Simulation summary

HSE06 hybrid DFT gives Cl occupying the oxygen site in amorphous 1:3:2 In-Ga-Zn oxide (remark: a learned potential made the glass; not checked against measurements) a standard deviation over sites of the Fermi level, counted upwards from the conduction band minimum, at which the ion takes two electrons and parts into a neutral O vacancy and a distant ion (charge +1) of 0.26 eV.

HSE06 hybrid DFT predicts that one F atom replacing one O atom in amorphous In-Zn oxide (In:Zn atomic ratio 1:1) (remark: a learned potential made the glass; not checked against measurements; the sites that gave a value needn't be typical; some of the neutral vacancies are shallow in r2SCAN, and may ionise in a larger cell) has a standard deviation over sites of the Fermi level, counted upwards from the conduction band minimum, at which the ion takes two electrons and parts into a neutral O vacancy and a distant ion (charge +1) of 0.24 eV.

HSE06 hybrid DFT gives Cl occupying the oxygen site in amorphous 5:1:3 In-Ga-Zn oxide (remark: a learned potential made the glass; not checked against measurements; the sites that gave a value needn't be typical; some of the neutral vacancies are shallow in r2SCAN, and may ionise in a larger cell) a standard deviation over sites of the Fermi level, counted upwards from the conduction band minimum, at which the ion takes two electrons and parts into a neutral O vacancy and a distant ion (charge +1) of 0.39 eV.

HSE06 hybrid DFT gives Cl occupying the oxygen site in amorphous 1:3:6 In-Ga-Zn oxide (remark: a learned potential made the glass; not checked against measurements; some of the neutral vacancies are shallow in r2SCAN, and may ionise in a larger cell) a standard deviation over sites of the Fermi level, counted upwards from the conduction band minimum, at which the ion takes two electrons and parts into a neutral O vacancy and a distant ion (charge +1) of 0.35 eV.

r2SCAN meta-GGA predicts that one Cl atom replacing one O atom in amorphous In-Zn oxide (In:Zn atomic ratio 1:3) (remark: a learned potential made the glass; not checked against measurements; some of the neutral vacancies are shallow in r2SCAN, and may ionise in a larger cell) has a standard deviation over sites of the Fermi level, counted upwards from the conduction band minimum, at which the ion takes two electrons and parts into a neutral O vacancy and a distant ion (charge +1) of 0.26 eV.

DD-PBE0 predicts that F on O's site in amorphous In-Ga oxide (In:Ga = 1:5) (remark: a learned potential made the glass; not checked against measurements) has a standard deviation over sites of the Fermi level, counted upwards from the conduction band minimum, at which the ion takes two electrons and parts into a neutral O vacancy and a distant ion (charge +1) of 0.22 eV.

HSE06 hybrid DFT gives Cl on O's site in amorphous In2O3 (remark: a learned potential made the glass; not checked against measurements; the sites that gave a value needn't be typical; some of the neutral vacancies are shallow in r2SCAN, and may ionise in a larger cell) a standard deviation over sites of the Fermi level, counted upwards from the conduction band minimum, at which the ion takes two electrons and parts into a neutral O vacancy and a distant ion (charge +1) of 0.12 eV.

DD-PBE0 predicts that Cl occupying the oxygen site in amorphous 1:2:1 In-Ga-Zn oxide (remark: a learned potential made the glass; not checked against measurements; the sites that gave a value needn't be typical) has a standard deviation over sites of the Fermi level, counted upwards from the conduction band minimum, at which the ion takes two electrons and parts into a neutral O vacancy and a distant ion (charge +1) of 0.40 eV.